First-principles data

BiOF (space group Pnma) by HSE06 → calculated smallest direct gap 4.66 eV; vs measured: BiOF (P4/nmm): band gap = 3.6 eV (direct)
MgPo (space group P63mc) by r2SCAN → calculated smallest direct gap 1.78 eV
Rb2Li2PtSe3 (space group Immm) by HSE06 → calculated smallest direct gap 2.29 eV
RbGa₃ (space group I4̄m2) by PBE → calculated smallest direct gap 0.31 eV